At the r2SCAN level, Au2Si2Sm (space group I4/mmm, No. 139) shows a R(450 nm) of 50 %, a R(550 nm) of 49 %, a R(633 nm) of 49 % and a R(650 nm) of 49 %.
At the r2SCAN level, AgCoPd6 (space group P4/mmm, No. 123) shows a largest spin magnetic moment in an atom-centered sphere of 2.34 μ_B.